First-principles data

## CH3C(CH3)C(CH3)CH3 on Ru(10-15)
rev-vdW-DF2 results
d_min(C–Ru), adsorbate C to surface Ru: 2.21 Å
r_max(C–C), adsorbate-internal bonds: 1.52 Å